Calculated properties

According to rev-vdW-DF2//r2SCAN+rVV10, ZrCl4 adsorbed at the bare (10-10) face of β-Si3N4 (coverage 0.76 per nm², reacted: split into ZrCl2 (on N and Si) and 2 × Cl (on Si), 2 Zr-Cl bonds opened) (remark: not checked against measurements; other products may be lower) has a reactive adsorption energy from the gas (negative if exothermic) of -6.35 eV.

According to DD-RSH-CAM, an As atom occupying a Se lattice site (As_Se) in Ge4SeS3 (P-1, #2) (alloy with ordered site occupancies) has a distance from the As atom to its nearest neighbour, Ge (charge 0) of 2.50 Å, a displacement of the As atom from the lattice site (charge 0) of 0.11 Å, a distance from the As atom to its nearest neighbour, Ge (charge -1) of 2.52 Å and a displacement of the As atom from the lattice site (charge -1) of 0.14 Å.

According to rev-vdW-DF2, MoBr4(ads) on Si-terminated t-MoSi2(112) (H precoverage = 7.3 nm⁻²) (simulation cell of 1.24 nm² in the surface plane) (remark: this method missed its lab check on clean surfaces; the surface itself rearranges; the layer rearranges into a higher form than its reference, and a lower one may exist; it may split as it lands) has a change in adsorption energy from the clean surface (positive if weaker) of 1.12 eV.

According to optB88-vdW//rev-vdW-DF2, CH3CH2CH2CH3 on the mixed cobalt/silicon-terminated CoSi2 (110) surface (remark: the same calculation in rev-vdW-DF2 missed its lab check) has an adsorption energy (negative if bound) of -0.54 eV and a formation energy (against CH4(g) and H2(g)) of 1.42 eV.